| formula | space group | case | functional | remark | result |
|---|---|---|---|---|---|
| IrO2 | P42/mnm | dissolved Mn, rich limits set by the pure elements or spontaneous vacancies, ignoring other compounds | optB86b-vdW on r2SCAN geometries | not checked against measurements | activation energy for interstitial diffusion at equilibrium under Ir-rich conditions, referenced to the most stable site 4.36 eV; activation energy for interstitial diffusion at equilibrium under O-rich conditions, referenced to the most stable site 7.19 eV |
| MoP (molybdenum monophosphide) | P-6m2 | Li dissolved, chemical-potential range limited by precipitation of the pure elements or by vacancies forming spontaneously, without other compounds as competing phases | RPBE on r2SCAN geometries | not checked against measurements | activation energy for interstitial diffusion at equilibrium under Mo-rich conditions, referenced to the most stable site 2.94 eV; activation energy for interstitial diffusion at equilibrium under P-rich conditions, referenced to the most stable site 4.19 eV |
| Pd2Si (dipalladium silicide) | P-62m | Fe dissolved, chemical-potential range limited by precipitation of the pure elements or by vacancies forming spontaneously, without other compounds as competing phases | optB86b-vdW on r2SCAN geometries | not checked against measurements; this route is in doubt | activation energy for interstitial diffusion at equilibrium under Pd-rich conditions, referenced to the most stable site 2.94 eV; activation energy for interstitial diffusion at equilibrium under Si-rich conditions, referenced to the most stable site 2.73 eV |
| TiC | Fm-3m | dissolved Ga, rich limits set by the pure elements or spontaneous vacancies, ignoring other compounds | DFT-r2SCAN | not checked against measurements | activation energy for interstitial diffusion at equilibrium under Ti-rich conditions, referenced to the most stable site 6.08 eV; activation energy for interstitial diffusion at equilibrium under C-rich conditions, referenced to the most stable site 5.57 eV |
| WC | P-6m2 | dissolved Ta, rich limits set by the pure elements or spontaneous vacancies, ignoring other compounds | RPBE on r2SCAN geometries | not checked against measurements; this route is in doubt | activation energy for interstitial diffusion at equilibrium under W-rich conditions, referenced to the most stable site 14.74 eV; activation energy for interstitial diffusion at equilibrium under C-rich conditions, referenced to the most stable site 15.15 eV |
| TaN (tantalum mononitride) | P-62m | Rh dissolved, chemical-potential range limited by precipitation of the pure elements or by vacancies forming spontaneously, without other compounds as competing phases | PBEsol on r2SCAN geometries | not checked against measurements; may not be converged with the cell's size; this route is in doubt | activation energy for interstitial diffusion at equilibrium under Ta-rich conditions, referenced to the most stable site 6.19 eV; activation energy for interstitial diffusion at equilibrium under N-rich conditions, referenced to the most stable site 8.87 eV |
| Mo3Si (trimolybdenum silicide) | Pm-3n | Co dissolved, chemical-potential range limited by precipitation of the pure elements or by vacancies forming spontaneously, without other compounds as competing phases | PBEsol on r2SCAN geometries | not checked against measurements | activation energy for interstitial diffusion at equilibrium under Mo-rich conditions, referenced to the most stable site 5.07 eV; activation energy for interstitial diffusion at equilibrium under Si-rich conditions, referenced to the most stable site 4.59 eV |
| TiN (titanium mononitride) | Fm-3m | Sb dissolved, chemical-potential range limited by precipitation of the pure elements or by vacancies forming spontaneously, without other compounds as competing phases | PBEsol on r2SCAN geometries | not checked against measurements | activation energy for interstitial diffusion at equilibrium under Ti-rich conditions, referenced to the most stable site 10.05 eV; activation energy for interstitial diffusion at equilibrium under N-rich conditions, referenced to the most stable site 12.59 eV |
| Hf | P63/mmc | dissolved Be | DFT-r2SCAN | this method missed its lab check | equilibrium activation energy for diffusion by the interstitial mechanism, relative to its most stable site 1.72 eV |
| RhSi (rhodium monosilicide) | Pnma | Pt dissolved, chemical-potential range limited by precipitation of the pure elements or by vacancies forming spontaneously, without other compounds as competing phases | optB86b-vdW on r2SCAN geometries | not checked against measurements | activation energy for interstitial diffusion at equilibrium under Rh-rich conditions, referenced to the most stable site 3.33 eV; activation energy for interstitial diffusion at equilibrium under Si-rich conditions, referenced to the most stable site 4.90 eV |